DFT results

Within r2SCAN+rVV10, a shorted thin-film capacitor of wurtzite-structured Al0.67Sc0.33N(0001) with Ti-terminated TiN(111) as top and bottom electrodes (8 cation planes thick, ordered alloy with zigzag chains of the rarer cation, rock-salt TiN strained to fit the film, single domain, with Mg in place of all the outermost cations at its top interface, polarized toward the top interface, at the interface that the polarization points away from) (remark: not checked against measurements; the electrode is strained by up to 5.6%; an interface reacted) is found to have an areal number density of film Sc to electrode Ti contacts of 14.5 per nm², a shortest distance from a film scandium atom to an electrode titanium atom of 2.68 Å and an average contact length d_avg from scandium in the film to titanium in the electrode of 3.17 Å.